First-principles data

Within r²SCAN, ZrNiCuAl (P-3m1) is found to have a formation enthalpy of -0.53 eV atom⁻¹.
La2Zn3Al intermetallic (Cm, monoclinic) was studied in r²SCAN, where its formation enthalpy equals -0.44 eV atom⁻¹.